Computed values

Q: What does HSE06 ΔSCF on r²SCAN geometries give for an O atom (neighbours In at 2.11 Å (which has 5 O), In at 2.14 Å (6 O), In at 2.18 Å (6 O), In at 2.31 Å (4 O); 2.59 Å from the defect) at an O vacancy (charge 0; the missing O was bonded to 4 In; nearest metals In at 1.9 Å, In at 2.0 Å, In at 2.6 Å, In at 2.6 Å and In at 3.6 Å) in a-InGaZnO (In:Ga:Zn = 3:1:1) (remark: not checked against measurements; a learned potential made the glass)?
A: The O 1s core-level shift (CLS) from the mean O binding energy in the pristine film is 0.18 eV.

Task: estimate the binary-encounter-Bethe (BEB) theory on Hartree-Fock orbitals with an ωB97M-V threshold result for gaseous ZrCl4(SMe2) (name: tetrachloro(dimethyl sulfide)zirconium) (remark: not checked against measurements; Hartree-Fock's electronic state may differ from DFT's).
Answer: electron-impact ionization rate constant (Maxwellian EEDF, Te = 2 eV) 3.8e-16 m³/s, electron-impact ionization rate constant (Maxwellian EEDF, Te = 3 eV) 3.8e-15 m³/s, electron-impact ionization rate constant (Maxwellian EEDF, Te = 5 eV) 2.9e-14 m³/s and electron-impact ionization rate constant (Maxwellian EEDF, Te = 10 eV) 1.6e-13 m³/s

Task: estimate the HSE06 on r²SCAN+rVV10 geometries result for Sc dopant on the Al sublattice at the (21-30)-plane 180° domain wall in wurtzite AlN (+4% biaxial basal-plane strain, IDB* whose step shifts kinks spaced 2½ cells apart, defect in charge state 0, 83 Å² of boundary per defect) (remark: not checked against measurements).
Answer: binding energy between defect and domain wall, Eb > 0 for attraction 0.155 eV and abs(E_domain 1 − E_domain 2) of the defect 0.000 eV

Q: What does r²SCAN give for a Ga atom (bonded to 6 O at 1.92 to 2.17 Å) in amorphous In-Ga-Zn oxide (In:Ga:Zn = 1:1:2) (defect-free, quenched sample 2) (remark: such values missed their lab check; a learned potential made the glass)?
A: The ⁷¹Ga NMR quadrupolar coupling parameter C_Q is -8.5 MHz and the electric field gradient asymmetry parameter is 0.83.

Task: estimate the transition-state theory on optB88-vdW//r²SCAN+rVV10 result for HfCl4 adsorbed on a full inhibitor layer of aniline (bound by aniline → C6H6N* + H*; 2.7 per nm²) on bare NiSi(010), in the setting Pnma, whose b is the shortest axis (1.13 nm² cell, gas at 10 Pa) (remark: not checked against measurements; the slab has a lower form; with estimated vibrations).
Answer: lg θeq for molecular adsorption at 250 °C, with no reactions considered -3.0

Q: What does PBE0-D3(BJ)//ωB97X-D3(BJ) give for the gas-phase dissociation SbCl2(NHMe) → SbCl2 + NHMe (remark: not checked against measurements)?
A: The BDE(0 K) is 2.53 eV.

Task: estimate the RPBE//r²SCAN+rVV10 result for the reaction Zr* + F* + HCOOH(g) → Zr(HCOO)* + HF(g) at a top Zr atom (originally bonded to 6 F) on (-111)-oriented β-ZrF₄ surface (1.80 nm² supercell) (remark: not checked against measurements).
Answer: reaction energy of the ligand's uptake 0.72 eV

Q: What does HSE06 give for migration of the Mn interstitial in β-silicon nitride (path: the lowest for long-range travel along one line, charge 0) (remark: the supercell may bias an open shell's anisotropy; not checked against measurements)?
A: The minimum eigenvalue of ΔPij = Pij(saddle) − ⟨Pij(ground state)⟩, averaged over orientations, P being the elastic dipole tensor (positive for expansion) is -1.9 eV, the intermediate principal component of the activation elastic dipole, saddle point minus orientation-averaged ground state (positive if it expands the crystal) is 0.3 eV and the maximum eigenvalue of the elastic dipole difference P_saddle − ⟨Pgs⟩, with ⟨ ⟩ the average over orientations (positive = expansive) is 5.9 eV.

Task: estimate the RPBE//rev-vdW-DF2 result for Cl(ads) on TiN(100), N/Ti-terminated (remark: the same calculation in rev-vdW-DF2 missed its lab check on binding energies).
Answer: adsorption free energy in the harmonic approximation at 200 °C and 10 Pa -2.64 eV, adsorption free energy in the harmonic approximation at 300 °C and 10 Pa -2.44 eV and adsorption free energy in the harmonic approximation at 400 °C and 10 Pa -2.24 eV

Q: What does HSE06 ΔSCF on r²SCAN+rVV10 geometries give for a C atom (bonded to 3 H and C; one of 2 alike) of intact adsorbed acetylacetone (enol) on hydroxylated monoclinic HfO2(-111), with 2.3 terminal OH and 2.3 bridging OH per nm² (coverage 0.76 per nm²) (remark: its lab check passed, but had no case like this; at best metastable, as a reacted form is lower; a bond of the surface opens)?
A: The C 1s core-electron binding energy (CEBE) from the adsorbate-free substrate's vacuum level on a scale anchored to one measured line is 289.67 eV.

Q: What does HSE06 on r²SCAN+rVV10 geometries give for a free-standing (110) film of 8 cation layers cut from polar orthorhombic (Pca21) ZrO2 (polar axis c, at -1.5% biaxial strain, bare) (remark: not checked against measurements; the k-mesh can miss a band edge)?
A: The EA (bulk band edge, mean of both faces) is 1.21 eV.

Task: estimate the ωB97M-V without VV10//ωB97X-D3(BJ) result for gaseous AlH2(NEtMe2) (name: (ethyldimethylamine)dihydridoaluminium).
Answer: dipole moment μ 5.31 D